Calculated properties

When CaTiSe3 [P63/mmc] is calculated with r2SCAN+rVV10, the nearest-neighbour bond length d(Ti–Se) is 2.53 Å and the nearest-neighbour bond length d(Ca–Se) is 3.41 Å.

When NiPdCuZn [F-43m] is calculated with DFT (r2SCAN), the nearest-neighbour bond length d(Ni–Cu) is 2.53 Å, the nearest-neighbour bond length d(Ni–Zn) is 2.53 Å and the nearest-neighbour bond length d(Pd–Cu) is 2.53 Å.

When RbDyGeBr₆ [P312] is calculated with r2SCAN+rVV10, the nearest-neighbour bond length d(Dy–Br) is 2.79 Å, the nearest-neighbour bond length d(Ge–Br) is 2.80 Å and the nearest-neighbour bond length d(Rb–Br) is 3.36 Å.

We ran DFT (r2SCAN) on BaNb₃O₇N [Cm] and found that its nearest-neighbour bond length d(Nb–O) is 1.79 Å, its nearest-neighbour bond length d(Nb–N) is 1.91 Å and its nearest-neighbour bond length d(Ba–O) is 2.67 Å.

We ran r2SCAN+rVV10 on cesium sodium lanthanum chloride (Cs₃Na₂LaCl₉) [P3̄m1] and found that its nearest-neighbour bond length d(Na–Cl) is 2.67 Å, its nearest-neighbour bond length d(La–Cl) is 2.75 Å and its nearest-neighbour bond length d(Cs–Cl) is 3.77 Å.

When calcium ruthenium oxide (Ca₂RuO₄) [Cmce] is calculated with DFT (r2SCAN), the nearest-neighbour bond length d(Ru–O) is 1.93 Å and the nearest-neighbour bond length d(Ca–O) is 2.26 Å.

We ran r2SCAN+rVV10 on La2AsSe [R-3m] and found that its nearest-neighbour bond length d(La–As) is 3.03 Å and its nearest-neighbour bond length d(La–Se) is 3.10 Å.

When Co2RuIr [I-4m2] is calculated with DFT (r2SCAN), the nearest-neighbour bond length d(Co–Ir) is 2.59 Å and the nearest-neighbour bond length d(Co–Ru) is 2.59 Å.

We ran DFT (r2SCAN) on the Ca-Ag-Ga compound Ca₆AgGa [I4/mmm] and found that its nearest-neighbour bond length d(Ca–Ag) is 3.18 Å, its nearest-neighbour bond length d(Ca–Ga) is 3.18 Å and its Ca–Ca nearest-neighbor distance is 3.49 Å.

When rubidium sodium manganese chloride (RbNa₂MnCl₆) [P1] is calculated with r2SCAN+U+rVV10, the nearest-neighbour bond length d(Mn–Cl) is 2.32 Å, the nearest-neighbour bond length d(Na–Cl) is 2.63 Å and the nearest-neighbour bond length d(Rb–Cl) is 3.08 Å.

When zinc indium sulfide (ZnIn₅S₈) [F4̄3m] is calculated with DFT (r2SCAN), the nearest-neighbour bond length d(Zn–S) is 2.41 Å and the nearest-neighbour bond length d(In–S) is 2.50 Å.

We ran DFT (r2SCAN) on strontium palladium platinum phosphide (Sr₄Pd₅PtP₆) [Immm] and found that its P–P nearest-neighbor distance is 2.26 Å, its nearest-neighbour bond length d(Pd–P) is 2.40 Å, its nearest-neighbour bond length d(Pt–P) is 2.51 Å, its nearest-neighbour bond length d(Sr–Pd) is 3.13 Å and its nearest-neighbour bond length d(Sr–P) is 3.17 Å.